formula & symmetry & method & density of states within about 0.4 eV of the Fermi energy [states/eV per atom] & spin polarization near the Fermi level [%] & largest local magnetic moment (spin contribution) [μ_B] \\
\hline
Fe5W3B8 & C2 & OFR2 & 0.523 & -17.59 & 1.914 \\